Simulation summary

## Mo2SeTe3 (P3m1, #156), ε_biax = +1.5% in the (0001) plane, all other strains zero
rev-vdW-DF2 results
conduction-band effective mass: 0.80 m0